DFT results

A Pb dopant on an Al site in NbWAlC in P6₃mc, no. 186 (substitution level 1/8) was studied in r²SCAN, where its density of states within about 0.4 eV of the Fermi energy equals 0.471 states/eV per atom. In₃Al₄P₅As₂ in P1, no. 1 was studied in GGA-PBE, where its a equals 4.061 Å, its b lattice parameter equals 7.051 Å and its unit-cell parameter c equals 12.20 Å. InAlO₃ in C2/m, no. 12 was studied in LDA, where its effective mass of electrons equals 0.27 m0. Co2IrPtNi4Si8 in Pm was studied in r²SCAN (remark: doubtful: it includes the strain energy of another functional's geometry), where its energy of mixing ΔE_mix (reference states: CoPtNi₂Si₄ and CoIrNi₂Si₄, both in space group P21/m) equals -0.932 meV per atom.